{"compound": "NaFeSe2", "space_group": "C2/c", "method": "r2SCANh", "Eg (r2SCANh) [eV]": 2.00, "r²SCANh direct–fundamental gap difference [eV]": 0.16}
{"compound": "NaCl-type barium oxide", "system": "gap: HSE06, wavelength: 589, thickness: 500", "method": "r2SCAN+rVV10 with independent particles and HSE06's gap, at 589 nm", "refractive index at 589 nm (for photon energies below the direct gap)": 1.97, "birefringence Δn at 589 nm for a photon energy below the direct gap": 0.000}